Relaxed structures from a DFT study of Al on Ga's site next to Si on Ga's site in Ga2O3 (C2/m); at a 6-fold site of Ga and a 4-fold site of Ga

They can include metastable forms, forms that only their symmetry keeps from distorting, and reference structures, such as a clean host or a free molecule. Many lattices were held, and may come from another functional. Learned potentials proposed many of the starting structures, and made any amorphous part.

A supercell with the defect (1 Al, 30 Ga, 48 O and 1 Si atoms, charge +1), relaxed in r2SCAN:
80
Lattice="-7.5171 -1.5199 5.6388 -6.1283 7.5996 -0.0022 -4.7395 -7.5996 -5.6432" pbc="T T T"
O -8.849 -3.023 -5.301
Ga -6.941 -6.044 -4.594
Ga -6.954 -3.02 -4.582
O -5.033 -6.076 -4.302
O -11.157 -1.528 -4.304
Ga -4.037 -4.555 -3.98
Ga -10.165 -3.049 -3.967
Ga -10.174 -0.002 -3.975
O -7.253 -7.601 -3.493
O -7.336 -4.55 -3.436
O -7.312 -1.505 -3.412
O -9.734 -6.119 -2.215
O -9.698 -3.048 -2.19
O -3.611 -1.461 -2.185
O -9.695 -0.006 -2.201
O -9.68 3.053 -2.213
Ga -6.827 -4.555 -1.664
Ga -12.955 -3.069 -1.656
Ga -12.947 -0.008 -1.689
Ga -6.803 1.528 -1.661
Ga -6.812 -1.493 -1.638
O -11.969 -4.608 -1.369
O -5.836 -3.032 -1.361
O -11.963 -1.538 -1.402
O -11.955 1.519 -1.401
O -5.843 3.08 -1.365
O -5.782 0.015 -1.349
Ga -10.054 -4.58 -1.053
Ga -3.923 -3.02 -1.066
Al -3.918 0.007 -1.062
Ga -10.044 1.527 -1.055
Ga -10.034 -7.627 -1.049
Ga -10.061 -1.525 -1.032
O -1.971 0.007 -0.587
O -8.17 -4.571 -0.359
O -14.282 -0.005 -0.374
O -8.155 1.519 -0.357
O -8.165 4.577 -0.355
O -14.293 -3.049 -0.349
O -8.155 -1.517 -0.302
O -10.234 -6.11 0.33
O -16.356 -1.521 0.338
O -4.053 -1.433 0.322
O -4.06 1.438 0.319
O -10.213 3.051 0.345
O -10.21 -3.031 0.38
O -10.209 -0.017 0.376
Ga -8.324 -3.051 1.039
Ga -8.33 0.007 1.045
Ga -14.454 1.512 1.033
Ga -8.326 3.024 1.042
Ga -14.457 -1.518 1.051
Ga -8.325 6.04 1.054
O -12.557 -1.519 1.347
O -12.559 -4.558 1.382
O -6.418 -3.023 1.376
O -6.435 -0.01 1.389
O -12.547 1.525 1.365
O -6.41 3.023 1.373
Ga -5.397 -1.511 1.637
Ga -5.408 1.5 1.634
Ga -11.553 3.047 1.645
Ga -11.567 -3.034 1.674
Ga -11.566 -0.002 1.668
O -8.692 -4.553 2.198
O -14.814 0.004 2.204
O -8.708 1.505 2.21
O -8.699 4.537 2.209
O -8.655 -1.523 2.363
O -11.136 3.062 3.438
O -11.068 6.073 3.421
O -11.138 -0.04 3.452
Si -8.239 -1.522 3.955
Ga -8.235 1.478 3.978
Ga -14.365 3.073 3.968
O -7.332 -0.166 4.225
O -13.463 4.72 4.221
Ga -11.449 1.515 4.576
Ga -11.431 4.575 4.598
O -9.567 1.512 5.283

A supercell with the defect (1 Al, 30 Ga, 48 O and 1 Si atoms, charge +1), relaxed in HSE06:
80
Lattice="-7.5171 -1.5199 5.6388 -6.1283 7.5996 -0.0022 -4.7395 -7.5996 -5.6432" pbc="T T T"
O -8.845 -3.021 -5.291
Ga -6.939 -6.042 -4.589
Ga -6.949 -3.018 -4.579
O -5.029 -6.074 -4.307
O -11.155 -1.529 -4.308
Ga -4.042 -4.555 -3.984
Ga -10.171 -3.049 -3.972
Ga -10.182 -0.002 -3.982
O -7.228 -7.601 -3.49
O -7.31 -4.548 -3.433
O -7.287 -1.504 -3.409
O -9.758 -6.122 -2.216
O -9.723 -3.051 -2.194
O -3.631 -1.463 -2.186
O -9.72 -0.006 -2.206
O -9.704 3.054 -2.216
Ga -6.821 -4.555 -1.66
Ga -12.945 -3.072 -1.651
Ga -12.938 -0.009 -1.686
Ga -6.797 1.53 -1.659
Ga -6.804 -1.494 -1.635
O -11.975 -4.613 -1.364
O -5.84 -3.032 -1.355
O -11.966 -1.539 -1.396
O -11.96 1.519 -1.396
O -5.85 3.083 -1.362
O -5.79 0.017 -1.344
Ga -10.058 -4.584 -1.056
Ga -3.925 -3.019 -1.067
Al -3.921 0.009 -1.061
Ga -10.047 1.528 -1.06
Ga -10.03 -7.628 -1.049
Ga -10.062 -1.526 -1.037
O -1.974 0.008 -0.598
O -8.173 -4.573 -0.369
O -14.291 -3.049 -0.356
O -14.282 -0.005 -0.383
O -8.158 1.52 -0.368
O -8.17 4.579 -0.362
O -8.156 -1.518 -0.312
O -10.23 -6.112 0.34
O -16.352 -1.522 0.346
O -4.052 -1.435 0.336
O -4.059 1.441 0.332
O -10.208 -3.032 0.387
O -10.206 -0.018 0.383
O -10.211 3.05 0.355
Ga -8.322 -3.055 1.036
Ga -8.329 0.008 1.041
Ga -14.45 1.512 1.036
Ga -8.325 3.023 1.045
Ga -14.45 -1.517 1.055
Ga -8.325 6.036 1.063
O -12.549 -1.518 1.345
O -12.551 -4.556 1.379
O -6.415 -3.024 1.371
O -6.432 -0.011 1.382
O -12.54 1.525 1.361
O -6.406 3.022 1.367
Ga -5.407 -1.511 1.637
Ga -5.417 1.498 1.633
Ga -11.559 3.047 1.645
Ga -11.568 -3.032 1.672
Ga -11.568 -0.001 1.665
O -8.669 -4.553 2.199
O -14.789 0.004 2.206
O -8.686 1.503 2.21
O -8.675 4.534 2.215
O -8.643 -1.524 2.36
O -11.158 3.065 3.438
O -11.091 6.073 3.42
O -11.16 -0.034 3.45
Si -8.24 -1.522 3.953
Ga -8.236 1.474 3.979
Ga -14.365 3.075 3.97
O -7.339 -0.166 4.226
O -13.47 4.719 4.223
Ga -11.454 1.518 4.574
Ga -11.427 4.577 4.598
O -9.571 1.511 5.276

A supercell with the defect (1 Al, 30 Ga, 48 O and 1 Si atoms, charge +1), relaxed in PBEsol:
80
Lattice="-7.5171 -1.5199 5.6388 -6.1283 7.5996 -0.0022 -4.7395 -7.5996 -5.6432" pbc="T T T"
O -8.848 -3.024 -5.302
Ga -6.94 -6.045 -4.589
Ga -6.952 -3.02 -4.579
O -5.032 -6.076 -4.302
O -11.156 -1.527 -4.304
Ga -4.037 -4.556 -3.98
Ga -10.165 -3.048 -3.968
Ga -10.175 -0.002 -3.975
O -7.259 -7.601 -3.49
O -7.341 -4.549 -3.435
O -7.317 -1.505 -3.412
O -9.728 -6.118 -2.214
O -9.693 -3.049 -2.192
O -3.605 -1.464 -2.187
O -9.689 -0.006 -2.202
O -9.673 3.052 -2.213
Ga -6.826 -4.555 -1.664
Ga -12.952 -3.07 -1.656
Ga -12.945 -0.009 -1.688
Ga -6.804 1.528 -1.663
Ga -6.811 -1.494 -1.64
O -11.972 -4.609 -1.37
O -5.838 -3.033 -1.361
O -11.963 -1.538 -1.404
O -5.788 0.016 -1.351
O -11.957 1.519 -1.402
O -5.846 3.08 -1.366
Ga -10.033 -7.626 -1.051
Ga -10.056 -4.58 -1.056
Ga -3.924 -3.02 -1.069
Al -3.92 0.007 -1.059
Ga -10.045 1.527 -1.058
Ga -10.06 -1.525 -1.037
O -1.976 0.007 -0.577
O -8.169 -4.572 -0.359
O -14.28 -0.005 -0.373
O -8.155 1.52 -0.357
O -8.166 4.578 -0.353
O -14.29 -3.048 -0.348
O -8.155 -1.518 -0.304
O -10.234 -6.11 0.33
O -16.356 -1.522 0.338
O -4.056 -1.435 0.324
O -4.063 1.441 0.321
O -10.214 3.051 0.344
O -10.21 -3.033 0.377
O -10.209 -0.017 0.373
Ga -8.322 -3.053 1.037
Ga -8.329 0.008 1.043
Ga -14.453 1.512 1.036
Ga -8.326 3.025 1.045
Ga -14.454 -1.518 1.054
Ga -8.326 6.04 1.061
O -12.552 -1.518 1.346
O -12.556 -4.558 1.382
O -6.416 -3.024 1.377
O -6.433 -0.009 1.389
O -12.544 1.525 1.364
O -6.409 3.025 1.373
Ga -5.401 -1.511 1.64
Ga -5.411 1.501 1.636
Ga -11.554 3.047 1.647
Ga -11.566 -3.034 1.674
Ga -11.565 -0.001 1.668
O -8.697 -4.553 2.197
O -14.819 0.004 2.204
O -8.713 1.504 2.209
O -8.706 4.536 2.211
O -8.661 -1.524 2.354
O -11.129 3.062 3.438
O -11.063 6.073 3.422
O -11.133 -0.036 3.451
Si -8.241 -1.522 3.955
Ga -8.238 1.478 3.976
Ga -14.368 3.071 3.966
O -7.329 -0.159 4.226
O -13.46 4.713 4.222
Ga -11.451 1.516 4.574
Ga -11.429 4.575 4.596
O -9.567 1.511 5.286

A supercell with the defect (1 Al, 30 Ga, 48 O and 1 Si atoms, charge +1), relaxed in RPBE:
80
Lattice="-7.5171 -1.5199 5.6388 -6.1283 7.5996 -0.0022 -4.7395 -7.5996 -5.6432" pbc="T T T"
O -8.861 -3.025 -5.316
Ga -6.947 -6.05 -4.586
Ga -6.964 -3.022 -4.572
O -5.039 -6.078 -4.289
O -11.163 -1.525 -4.293
Ga -4.032 -4.557 -3.976
Ga -10.159 -3.045 -3.964
Ga -10.166 -0.002 -3.969
O -7.308 -7.6 -3.484
O -7.393 -4.554 -3.431
O -7.367 -1.507 -3.405
O -9.677 -6.116 -2.222
O -9.642 -3.046 -2.197
O -3.564 -1.456 -2.192
O -9.639 -0.005 -2.205
O -9.625 3.054 -2.22
Ga -6.833 -4.556 -1.67
Ga -12.96 -3.069 -1.661
Ga -12.953 -0.009 -1.689
Ga -6.807 1.527 -1.665
Ga -6.816 -1.492 -1.642
O -11.963 -4.609 -1.384
O -5.833 -3.033 -1.373
O -11.955 -1.539 -1.421
O -5.773 0.015 -1.363
O -11.949 1.518 -1.415
O -5.838 3.081 -1.378
Ga -10.028 -7.626 -1.062
Ga -10.045 -4.578 -1.063
Ga -3.916 -3.018 -1.078
Al -3.911 0.006 -1.066
Ga -10.035 1.528 -1.063
Ga -10.051 -1.524 -1.042
O -1.966 0.006 -0.564
O -14.273 -0.005 -0.36
O -8.159 -4.572 -0.346
O -14.283 -3.049 -0.338
O -8.144 -1.516 -0.29
O -8.143 1.52 -0.344
O -8.156 4.578 -0.342
O -10.247 -6.111 0.317
O -16.366 -1.523 0.326
O -4.065 -1.428 0.306
O -4.07 1.434 0.303
O -10.222 3.052 0.33
O -10.22 -3.032 0.368
O -10.218 -0.017 0.365
Ga -8.329 -3.052 1.048
Ga -14.464 1.511 1.044
Ga -14.466 -1.519 1.06
Ga -8.337 0.009 1.056
Ga -8.333 3.027 1.053
Ga -8.333 6.045 1.064
O -12.566 -4.56 1.396
O -6.421 -3.025 1.391
O -12.562 -1.52 1.353
O -6.439 -0.006 1.408
O -12.554 1.524 1.379
O -6.415 3.026 1.387
Ga -5.393 -1.51 1.638
Ga -5.399 1.504 1.635
Ga -11.546 3.045 1.647
Ga -11.563 -3.035 1.676
Ga -11.562 -0.003 1.671
O -8.748 -4.552 2.204
O -14.869 0.003 2.212
O -8.765 1.507 2.218
O -8.756 4.54 2.214
O -8.695 -1.524 2.37
O -11.091 -0.047 3.447
O -11.08 3.058 3.43
O -11.015 6.073 3.413
Si -8.244 -1.522 3.958
Ga -8.241 1.478 3.975
Ga -14.372 3.072 3.964
O -7.324 -0.166 4.219
O -13.455 4.718 4.213
Ga -11.441 1.512 4.565
Ga -11.424 4.573 4.585
O -9.557 1.513 5.296
